{"compound": "hexagonal BN", "system": "Si(B)–C(N) complex, at the measured lattice, charge +1, spin 1/2, about Cs symmetry, nucleus: B with 3 N at 1.44 to 1.46 Å, 2.79 Å from the atom with the most spin", "method": "r2SCAN on HSE06 geometries", "remark": "in a test radical the isotropic part was over 25% off the all-electron value", "isotropic component of the boron-11 hyperfine interaction [MHz]": -1.95, "¹¹B anisotropic hyperfine constant b (A∥ = a + 2b) [MHz]": 0.56}